First-principles data

compound, symmetry, theory, result
Ga4Mg4La3, Immm, r²SCAN, plasma frequency 2.39 eV; rms Fermi velocity ⟨v_F²⟩^(1/2) 4.09 ×10⁵ m/s; interconnect figure of merit ρλ 38.0 ×10⁻¹⁶ Ω m²; lowest plasma frequency ω_p 1.50 eV; maximum Drude plasma frequency 3.01 eV; ρλ along the most favorable axis 25.0 ×10⁻¹⁶ Ω m²
RuB2, Pmmn, r²SCAN, plasma frequency 3.64 eV; rms Fermi velocity ⟨v_F²⟩^(1/2) 5.01 ×10⁵ m/s; interconnect figure of merit ρλ 19.7 ×10⁻¹⁶ Ω m²; lowest plasma frequency ω_p 3.24 eV; maximum Drude plasma frequency 4.30 eV; ρλ along the most favorable axis 13.7 ×10⁻¹⁶ Ω m²
ZnFe4Hf, F-43m, r²SCAN, plasma frequency 3.66 eV; rms Fermi velocity ⟨v_F²⟩^(1/2) 2.18 ×10⁵ m/s; interconnect figure of merit ρλ 11.1 ×10⁻¹⁶ Ω m²; current spin polarization 46 %
NiCoZr, Imma, r²SCAN, plasma frequency 2.30 eV; rms Fermi velocity ⟨v_F²⟩^(1/2) 1.81 ×10⁵ m/s; interconnect figure of merit ρλ 18.1 ×10⁻¹⁶ Ω m²; lowest plasma frequency ω_p 2.18 eV; maximum Drude plasma frequency 2.42 eV; ρλ along the most favorable axis 16.4 ×10⁻¹⁶ Ω m²
Ni6MgY12, Im-3, r²SCAN, plasma frequency 1.42 eV; rms Fermi velocity ⟨v_F²⟩^(1/2) 1.24 ×10⁵ m/s; interconnect figure of merit ρλ 32.8 ×10⁻¹⁶ Ω m²; current spin polarization -17 %
SnLa, Cmmm, r²SCAN, plasma frequency 3.35 eV; rms Fermi velocity ⟨v_F²⟩^(1/2) 4.95 ×10⁵ m/s; interconnect figure of merit ρλ 23.4 ×10⁻¹⁶ Ω m²; lowest plasma frequency ω_p 3.06 eV; maximum Drude plasma frequency 3.56 eV; ρλ along the most favorable axis 21.2 ×10⁻¹⁶ Ω m²
AlZr5, P-62m, r²SCAN, plasma frequency 2.56 eV; rms Fermi velocity ⟨v_F²⟩^(1/2) 2.86 ×10⁵ m/s; interconnect figure of merit ρλ 22.1 ×10⁻¹⁶ Ω m²; lowest plasma frequency ω_p 2.41 eV; maximum Drude plasma frequency 2.85 eV; ρλ along the most favorable axis 19.5 ×10⁻¹⁶ Ω m²
PdAsSe3, P21/m, r2SCAN+rVV10, plasma frequency 3.07 eV; rms Fermi velocity ⟨v_F²⟩^(1/2) 3.22 ×10⁵ m/s; interconnect figure of merit ρλ 18.0 ×10⁻¹⁶ Ω m²; lowest plasma frequency ω_p 2.54 eV; maximum Drude plasma frequency 3.39 eV; ρλ along the most favorable axis 14.7 ×10⁻¹⁶ Ω m²
Al16Rh3, Ccce, r²SCAN, plasma frequency 2.53 eV; rms Fermi velocity ⟨v_F²⟩^(1/2) 4.54 ×10⁵ m/s; interconnect figure of merit ρλ 37.0 ×10⁻¹⁶ Ω m²; lowest plasma frequency ω_p 2.20 eV; maximum Drude plasma frequency 2.75 eV; ρλ along the most favorable axis 31.6 ×10⁻¹⁶ Ω m²
ZrTa8Nb2, C2/m, r²SCAN, plasma frequency 6.14 eV; rms Fermi velocity ⟨v_F²⟩^(1/2) 4.37 ×10⁵ m/s; interconnect figure of merit ρλ 6.04 ×10⁻¹⁶ Ω m²; lowest plasma frequency ω_p 5.31 eV; maximum Drude plasma frequency 7.30 eV; ρλ along the most favorable axis 4.25 ×10⁻¹⁶ Ω m²
Zn2Rh7Ba3, R-3m, r²SCAN, plasma frequency 2.93 eV; rms Fermi velocity ⟨v_F²⟩^(1/2) 2.80 ×10⁵ m/s; interconnect figure of merit ρλ 17.2 ×10⁻¹⁶ Ω m²; lowest plasma frequency ω_p 1.58 eV; maximum Drude plasma frequency 3.41 eV; ρλ along the most favorable axis 12.9 ×10⁻¹⁶ Ω m²
Au2Pd5Te, I4/mmm, r²SCAN, plasma frequency 4.52 eV; rms Fermi velocity ⟨v_F²⟩^(1/2) 4.50 ×10⁵ m/s; interconnect figure of merit ρλ 11.7 ×10⁻¹⁶ Ω m²; lowest plasma frequency ω_p 4.44 eV; maximum Drude plasma frequency 4.69 eV; ρλ along the most favorable axis 11.7 ×10⁻¹⁶ Ω m²
RhRuLu2, Fm-3m, r²SCAN, plasma frequency 6.30 eV; rms Fermi velocity ⟨v_F²⟩^(1/2) 7.97 ×10⁵ m/s; interconnect figure of merit ρλ 10.1 ×10⁻¹⁶ Ω m²
CuFe(PO4)2, P1, r2SCAN+U, plasma frequency 0.35 eV; rms Fermi velocity ⟨v_F²⟩^(1/2) 0.74 ×10⁵ m/s; interconnect figure of merit ρλ 336 ×10⁻¹⁶ Ω m²; lowest plasma frequency ω_p 0.18 eV; maximum Drude plasma frequency 0.53 eV; ρλ along the most favorable axis 159 ×10⁻¹⁶ Ω m²
Ga5Ba2Ge3, Ibam, r²SCAN, plasma frequency 4.38 eV; rms Fermi velocity ⟨v_F²⟩^(1/2) 7.61 ×10⁵ m/s; interconnect figure of merit ρλ 21.0 ×10⁻¹⁶ Ω m²; lowest plasma frequency ω_p 1.83 eV; maximum Drude plasma frequency 5.30 eV; ρλ along the most favorable axis 14.2 ×10⁻¹⁶ Ω m²
In3Au2Ca, Pmc21, r²SCAN, plasma frequency 4.32 eV; rms Fermi velocity ⟨v_F²⟩^(1/2) 7.46 ×10⁵ m/s; interconnect figure of merit ρλ 20.9 ×10⁻¹⁶ Ω m²; lowest plasma frequency ω_p 2.97 eV; maximum Drude plasma frequency 5.26 eV; ρλ along the most favorable axis 14.7 ×10⁻¹⁶ Ω m²
ZnNi4La2P3, P-4m2, r²SCAN, plasma frequency 3.49 eV; rms Fermi velocity ⟨v_F²⟩^(1/2) 3.53 ×10⁵ m/s; interconnect figure of merit ρλ 15.8 ×10⁻¹⁶ Ω m²; lowest plasma frequency ω_p 2.71 eV; maximum Drude plasma frequency 3.82 eV; ρλ along the most favorable axis 13.1 ×10⁻¹⁶ Ω m²
InNbRh2, I4/mmm, r²SCAN, plasma frequency 3.06 eV; rms Fermi velocity ⟨v_F²⟩^(1/2) 3.32 ×10⁵ m/s; interconnect figure of merit ρλ 20.9 ×10⁻¹⁶ Ω m²; lowest plasma frequency ω_p 2.24 eV; maximum Drude plasma frequency 4.25 eV; ρλ along the most favorable axis 13.1 ×10⁻¹⁶ Ω m²
Li2CeThTe4, P2/m, r2SCAN+rVV10, plasma frequency 1.87 eV; rms Fermi velocity ⟨v_F²⟩^(1/2) 2.73 ×10⁵ m/s; interconnect figure of merit ρλ 40.4 ×10⁻¹⁶ Ω m²; lowest plasma frequency ω_p 1.39 eV; maximum Drude plasma frequency 2.21 eV; ρλ along the most favorable axis 30.4 ×10⁻¹⁶ Ω m²
Ru5FeTa2B2, P4/mbm, r²SCAN, plasma frequency 2.96 eV; rms Fermi velocity ⟨v_F²⟩^(1/2) 3.62 ×10⁵ m/s; interconnect figure of merit ρλ 21.6 ×10⁻¹⁶ Ω m²; lowest plasma frequency ω_p 1.82 eV; maximum Drude plasma frequency 4.43 eV; ρλ along the most favorable axis 10.6 ×10⁻¹⁶ Ω m²
MgScY2, Imm2, r²SCAN, plasma frequency 2.40 eV; rms Fermi velocity ⟨v_F²⟩^(1/2) 2.46 ×10⁵ m/s; interconnect figure of merit ρλ 22.0 ×10⁻¹⁶ Ω m²; lowest plasma frequency ω_p 2.26 eV; maximum Drude plasma frequency 2.57 eV; ρλ along the most favorable axis 20.2 ×10⁻¹⁶ Ω m²
KSrFeCmO6, F-43m, r2SCAN+U, plasma frequency 0.27 eV; rms Fermi velocity ⟨v_F²⟩^(1/2) 1.21 ×10⁵ m/s; interconnect figure of merit ρλ 934 ×10⁻¹⁶ Ω m²; current spin polarization 100 %
RuMn3Cu3CaO12, R-3, r2SCAN+U, plasma frequency 1.85 eV; rms Fermi velocity ⟨v_F²⟩^(1/2) 2.54 ×10⁵ m/s; interconnect figure of merit ρλ 41.7 ×10⁻¹⁶ Ω m²; lowest plasma frequency ω_p 1.83 eV; maximum Drude plasma frequency 1.89 eV; ρλ along the most favorable axis 40.3 ×10⁻¹⁶ Ω m²
Bi4InPd15, P4/mmm, r²SCAN, plasma frequency 3.13 eV; rms Fermi velocity ⟨v_F²⟩^(1/2) 3.19 ×10⁵ m/s; interconnect figure of merit ρλ 18.6 ×10⁻¹⁶ Ω m²; lowest plasma frequency ω_p 2.30 eV; maximum Drude plasma frequency 3.47 eV; ρλ along the most favorable axis 15.1 ×10⁻¹⁶ Ω m²
GaPd3Y4, Pmm2, r²SCAN, plasma frequency 3.22 eV; rms Fermi velocity ⟨v_F²⟩^(1/2) 3.75 ×10⁵ m/s; interconnect figure of merit ρλ 19.7 ×10⁻¹⁶ Ω m²; lowest plasma frequency ω_p 2.02 eV; maximum Drude plasma frequency 4.04 eV; ρλ along the most favorable axis 12.2 ×10⁻¹⁶ Ω m²
Y2NiAg, P4/mmm, r²SCAN, plasma frequency 5.45 eV; rms Fermi velocity ⟨v_F²⟩^(1/2) 5.56 ×10⁵ m/s; interconnect figure of merit ρλ 9.62 ×10⁻¹⁶ Ω m²; lowest plasma frequency ω_p 5.43 eV; maximum Drude plasma frequency 5.50 eV; ρλ along the most favorable axis 9.46 ×10⁻¹⁶ Ω m²
Ag5Mg4, Immm, r²SCAN, plasma frequency 7.28 eV; rms Fermi velocity ⟨v_F²⟩^(1/2) 11.4 ×10⁵ m/s; interconnect figure of merit ρλ 11.0 ×10⁻¹⁶ Ω m²; lowest plasma frequency ω_p 7.04 eV; maximum Drude plasma frequency 7.54 eV; ρλ along the most favorable axis 10.4 ×10⁻¹⁶ Ω m²
AgCu17Ba3P6, C2/m, r²SCAN, plasma frequency 3.68 eV; rms Fermi velocity ⟨v_F²⟩^(1/2) 6.10 ×10⁵ m/s; interconnect figure of merit ρλ 24.0 ×10⁻¹⁶ Ω m²; lowest plasma frequency ω_p 3.12 eV; maximum Drude plasma frequency 4.05 eV; ρλ along the most favorable axis 20.1 ×10⁻¹⁶ Ω m²
IrY4Si3, Pmm2, r²SCAN, plasma frequency 2.69 eV; rms Fermi velocity ⟨v_F²⟩^(1/2) 3.17 ×10⁵ m/s; interconnect figure of merit ρλ 23.6 ×10⁻¹⁶ Ω m²; lowest plasma frequency ω_p 1.78 eV; maximum Drude plasma frequency 3.72 eV; ρλ along the most favorable axis 13.2 ×10⁻¹⁶ Ω m²
SnMoV4, Cmmm, r²SCAN, plasma frequency 2.11 eV; rms Fermi velocity ⟨v_F²⟩^(1/2) 1.79 ×10⁵ m/s; interconnect figure of merit ρλ 21.6 ×10⁻¹⁶ Ω m²; lowest plasma frequency ω_p 2.00 eV; maximum Drude plasma frequency 2.27 eV; ρλ along the most favorable axis 19.6 ×10⁻¹⁶ Ω m²
InCa4GeN2, Amm2, r²SCAN, plasma frequency 3.00 eV; rms Fermi velocity ⟨v_F²⟩^(1/2) 5.66 ×10⁵ m/s; interconnect figure of merit ρλ 35.2 ×10⁻¹⁶ Ω m²; lowest plasma frequency ω_p 0.36 eV; maximum Drude plasma frequency 4.71 eV; ρλ along the most favorable axis 16.0 ×10⁻¹⁶ Ω m²
Cu2Ba2As3, Cmcm, r2SCAN+rVV10, plasma frequency 2.23 eV; rms Fermi velocity ⟨v_F²⟩^(1/2) 4.55 ×10⁵ m/s; interconnect figure of merit ρλ 46.5 ×10⁻¹⁶ Ω m²; lowest plasma frequency ω_p 0.92 eV; maximum Drude plasma frequency 3.17 eV; ρλ along the most favorable axis 24.4 ×10⁻¹⁶ Ω m²